Calculated properties

r2SCAN, with independent particles run on Fe2Rh5Ge in Pbam finished: film k at 248 nm = 2.34, real part of the film's complex refractive index at 248 nm = 1.44
r2SCAN+rVV10, with independent particles run on SrAg2Sn2 in I4/mmm finished: film k at 248 nm = 2.16, real part of the film's complex refractive index at 248 nm = 1.31
r2SCAN, with independent particles run on RuTaO4 in I41md finished: film k at 248 nm = 0.76, real part of the film's complex refractive index at 248 nm = 2.31
r2SCAN+rVV10 with the gap of HSE06, with independent particles run on CdZnSe2 in Pna21 finished: film k at 248 nm = 1.32, real part of the film's complex refractive index at 248 nm = 3.17
r2SCAN+U with the gap of HSE06, with independent particles run on CuFe2V3O12 in P-1 finished: film k at 248 nm = 0.85, real part of the film's complex refractive index at 248 nm = 2.49
r2SCAN+rVV10, with independent particles run on In3Te2 in R-3m finished: film k at 248 nm = 2.14, real part of the film's complex refractive index at 248 nm = 1.11
r2SCAN with the gap of HSE06, with independent particles run on MgV2O5 in Cmcm finished: film k at 248 nm = 0.15, real part of the film's complex refractive index at 248 nm = 2.11
r2SCAN with the gap of HSE06, with independent particles run on Cs2V5O13 in I4mm finished: film k at 248 nm = 0.27, real part of the film's complex refractive index at 248 nm = 2.48
r2SCAN, with independent particles run on fcc Ir in Fm-3m finished: film k at 248 nm = 3.42, real part of the film's complex refractive index at 248 nm = 1.07
r2SCAN, with independent particles run on Fe2Ni5 in C2/c finished: film k at 248 nm = 2.21, real part of the film's complex refractive index at 248 nm = 1.18
r2SCAN, with independent particles run on ScHfSn in P4/nmm finished: film k at 248 nm = 1.97, real part of the film's complex refractive index at 248 nm = 2.28
r2SCAN with the gap of HSE06, with independent particles run on Tb7MnI12 in R-3 finished: film k at 248 nm = 0.87, real part of the film's complex refractive index at 248 nm = 2.40
r2SCAN, with independent particles run on NiAs-type platinum monobismuthide in P63/mmc finished: film k at 248 nm = 2.20, real part of the film's complex refractive index at 248 nm = 1.61
r2SCAN, with independent particles run on YScSi in I4/mmm finished: film k at 248 nm = 1.81, real part of the film's complex refractive index at 248 nm = 2.19
r2SCAN with the gap of HSE06, with independent particles run on CdI2-type SiS2 in P-3m1 finished: film k at 248 nm = 0.34, real part of the film's complex refractive index at 248 nm = 3.47
r2SCAN with the gap of HSE06, with independent particles run on Cu2NiSnO4 in P2/m finished: film k at 248 nm = 1.40, real part of the film's complex refractive index at 248 nm = 2.69